{"formula": "Ta7Mo", "sg": "P-1", "case": "V substituting for Ta (next to 4 Mo and 4 Ta), 1 in 28", "xc": "DFT-HSE06", "near-Fermi-level density of states (DOS, window half-width ≈ 0.4 eV) [states/eV per atom]": 0.975}
{"formula": "Mo8Ru", "sg": "I4/mmm", "case": "neutral Mo vacancy (next to 6 Mo and 2 Ru), 27-atom cell", "xc": "DFT-HSE06", "near-Fermi-level density of states (DOS, window half-width ≈ 0.4 eV) [states/eV per atom]": 0.558}
{"formula": "AgAlMo3Nb3", "sg": "R3", "case": "neutral Ag_Mo, 32 atoms/cell", "xc": "DFT-PBEsol", "near-Fermi-level density of states (DOS, window half-width ≈ 0.4 eV) [states/eV per atom]": 0.911}
{"formula": "AsBa4", "sg": "I4/m", "xc": "HISS", "near-Fermi-level density of states (DOS, window half-width ≈ 0.4 eV) [states/eV per atom]": 0.739}
{"formula": "WAu19Sn4", "sg": "R3", "xc": "DFT-PBEsol", "near-Fermi-level density of states (DOS, window half-width ≈ 0.4 eV) [states/eV per atom]": 0.388}
{"formula": "CCo3CuLa", "sg": "P6/mmm", "case": "Ge_C, site fraction 1/6", "xc": "DFT (LDA)", "near-Fermi-level density of states (DOS, window half-width ≈ 0.4 eV) [states/eV per atom]": 1.025}
{"formula": "Al6Cu3Ni2Pt", "sg": "P4mm", "case": "Ag_Ni (site 1 of 2), site fraction 1/8", "xc": "HISS", "near-Fermi-level density of states (DOS, window half-width ≈ 0.4 eV) [states/eV per atom]": 0.167}
{"formula": "r-Al2Ti", "case": "Ta_Ti, site fraction 1/8", "xc": "HISS", "near-Fermi-level density of states (DOS, window half-width ≈ 0.4 eV) [states/eV per atom]": 0.328}